Calculated properties

the (1 1 0) cadmium cyanamide surface (space group I4̄2d, no. 122) (6.9 Å thick layer) was studied in PBEsol, where its mean distance to the closest neighbouring atom equals 1.448 Å, its slab thickness d between the centres of the outermost atoms equals 5.190 Å and its shortest interatomic distance equals 1.201 Å.
The (11-20) surface of Al5As3Sb2 (space group R3m) (4.1 Å film) was studied in HSE06, where its mean distance to the closest neighbouring atom equals 2.442 Å, its slab thickness d between the centres of the outermost atoms equals 2.923 Å and its shortest interatomic distance equals 2.391 Å.
Within r2SCAN, the (110) surface of ZrAlMoN3 (space group I4mm) (8.6 Å film) is found to have a mean distance to the closest neighbouring atom of 2.038 Å, a slab thickness d between the centres of the outermost atoms of 6.820 Å and a shortest interatomic distance of 1.962 Å.
The (11-20) surface of Mg2SeTe (space group P3m1) (13.2 Å film) was studied in HSE06, where its mean distance to the closest neighbouring atom equals 2.597 Å, its slab thickness d between the centres of the outermost atoms equals 11.80 Å and its shortest interatomic distance equals 2.485 Å.
the (112̄0) La₃P₂S surface (space group P3̄m1, no. 164) (8.4 Å thick layer) was studied in r2SCAN, where its mean distance to the closest neighbouring atom equals 2.862 Å, its slab thickness d between the centres of the outermost atoms equals 6.301 Å and its shortest interatomic distance equals 2.822 Å.
The (1 0 1) facet of Cr₂CoB₂ (chromium cobalt boride) (space group P4/mbm, no. 127) (9.1 Å thick layer) was studied in r2SCAN, where its mean distance to the closest neighbouring atom equals 2.002 Å, its slab thickness d between the centres of the outermost atoms equals 8.636 Å and its shortest interatomic distance equals 1.730 Å.
Within r2SCAN, the (0 1 0) facet of VWMo₂Si₈ (vanadium tungsten molybdenum silicide) (space group Cmm2, no. 35) (11.7 Å thick layer) is found to have a mean distance to the closest neighbouring atom of 2.523 Å, a slab thickness d between the centres of the outermost atoms of 10.24 Å and a shortest interatomic distance of 2.451 Å.
Within r2SCAN, the (0 0 1) nickel germanide surface (space group P4/nmm, no. 129) (9.6 Å thick layer) is found to have a mean distance to the closest neighbouring atom of 2.343 Å, a slab thickness d between the centres of the outermost atoms of 8.013 Å and a shortest interatomic distance of 2.301 Å.
The (100) surface of La2NBi (space group P4/nmm) (4.8 Å film) was studied in r2SCAN, where its mean distance to the closest neighbouring atom equals 2.482 Å, its slab thickness d between the centres of the outermost atoms equals 2.660 Å and its shortest interatomic distance equals 2.226 Å.
A sheet of WMo2ReSe8 (space group Pm) (1 layer) was studied in r²SCAN+D3(BJ), where its mean distance to the closest neighbouring atom equals 2.514 Å, its thickness excluding van der Waals radii equals 3.304 Å, its unit-cell parameter a equals 3.363 Å and its unit cell dimension b equals 11.46 Å.
The (101̄0) facet of Ca₂Pd intermetallic (space group P6̄2m, no. 189) (20.5 Å thick layer) was studied in r2SCAN, where its mean distance to the closest neighbouring atom equals 2.982 Å, its slab thickness d between the centres of the outermost atoms equals 19.46 Å and its shortest interatomic distance equals 2.758 Å.
the (1 0 0) Hf₂CN surface (space group P4/nmm, no. 129) (9.7 Å thick layer) was studied in r2SCAN, where its mean distance to the closest neighbouring atom equals 2.199 Å, its slab thickness d between the centres of the outermost atoms equals 8.022 Å and its shortest interatomic distance equals 2.098 Å.
Within r2SCAN, the (101) surface of Zr4AuGe (space group P4/mcc) (4.2 Å film) is found to have a mean distance to the closest neighbouring atom of 2.775 Å, a slab thickness d between the centres of the outermost atoms of 2.794 Å and a shortest interatomic distance of 2.720 Å.
Within r2SCAN, the (112̄0) facet of LaNi₂In intermetallic (space group R3̄m, no. 166) (8.8 Å thick layer) is found to have a mean distance to the closest neighbouring atom of 2.569 Å, a slab thickness d between the centres of the outermost atoms of 6.969 Å and a shortest interatomic distance of 2.502 Å.
Within r2SCAN, the (0001) facet of MnPt₃ intermetallic (space group P6₃/mmc, no. 194) (11.2 Å thick layer) is found to have a mean distance to the closest neighbouring atom of 2.740 Å, a slab thickness d between the centres of the outermost atoms of 9.168 Å and a shortest interatomic distance of 2.717 Å.
The (110) surface of MgLa2Zn (space group P4/mmm) (10.7 Å film) was studied in r2SCAN, where its mean distance to the closest neighbouring atom equals 3.201 Å, its slab thickness d between the centres of the outermost atoms equals 8.279 Å and its shortest interatomic distance equals 3.081 Å.
Within PBEsol, the (0 1 0) boron oxide-II surface (9.2 Å thick layer) is found to have a mean distance to the closest neighbouring atom of 1.404 Å, a slab thickness d between the centres of the outermost atoms of 7.947 Å and a shortest interatomic distance of 1.336 Å.
The (1 0 0) facet of Pb₃Sn₂S₅ (lead tin sulfide) (space group C2/m, no. 12) (10.6 Å thick layer) was studied in HSE06, where its mean distance to the closest neighbouring atom equals 2.671 Å, its slab thickness d between the centres of the outermost atoms equals 10.26 Å and its shortest interatomic distance equals 2.497 Å.
Within r2SCAN, the (112̄0) facet of Y₃Zn₂Ga intermetallic (space group P3̄m1, no. 164) (10.0 Å thick layer) is found to have a mean distance to the closest neighbouring atom of 3.028 Å, a slab thickness d between the centres of the outermost atoms of 7.681 Å and a shortest interatomic distance of 3.002 Å.
The (110) surface of CaMg5Y4 (space group P4/mmm) (10.7 Å film) was studied in r2SCAN, where its mean distance to the closest neighbouring atom equals 3.247 Å, its slab thickness d between the centres of the outermost atoms equals 8.468 Å and its shortest interatomic distance equals 3.176 Å.
A thin film exposing the (100) face of Sr₆MgAg intermetallic (~9 Å thick ({110} of the parent tetragonal lattice), outermost Mg replaced by Cd) was studied in PBEsol, where its mean distance to the closest neighbouring atom equals 3.525 Å, its thickness excluding van der Waals radii equals 5.875 Å and its nearest-neighbour distance from a substitution site to the rest of the slab equals 3.326 Å.
Within r2SCAN, the (1 1 0) facet of Rh₂ZnGe (rhodium zinc germanide) (space group P4/mmm, no. 123) (4.2 Å thick layer) is found to have a mean distance to the closest neighbouring atom of 2.558 Å, a slab thickness d between the centres of the outermost atoms of 2.293 Å and a shortest interatomic distance of 2.550 Å.
The (0 1 0) facet of NbCo₆Al₅ intermetallic (space group Cmmm, no. 65) (12.2 Å thick layer) was studied in PBEsol, where its mean distance to the closest neighbouring atom equals 2.433 Å, its slab thickness d between the centres of the outermost atoms equals 10.39 Å and its shortest interatomic distance equals 2.381 Å.
A thin film exposing the (110) face of VMnAl₂ intermetallic (roughly 12 Å in thickness, outermost Al sites occupied by Ga) was studied in PBEsol (remark: doubtful), where its mean distance to the closest neighbouring atom equals 2.471 Å, its thickness excluding van der Waals radii equals 11.26 Å and its nearest-neighbour distance from a substitution site to the rest of the slab equals 2.563 Å.